DFT results

amorphous InGaZnO4 quenched at 3 K/ps, O atom (bonded to 2 In, 1 Ga and 1 Zn; 2.76 Å from the defect) at interstitial H (charge -1; as H on metal; nearest metals In at 1.8 Å, Ga at 2.7 Å, Zn at 2.9 Å, Ga at 2.9 Å and In at 2.9 Å) by r2SCAN (remark: such values missed their lab check; a learned potential made the glass; usually not the lowest form at this charge; includes a lasting rearrangement of the glass) → ¹⁷O C_Q -2.49 MHz, EFG asymmetry parameter η 0.83